Simulation summary

Within r2SCAN+rVV10, Sn2GeAs4 (P63/mmc) is found to have a heat of formation of 0.1 eV per atom.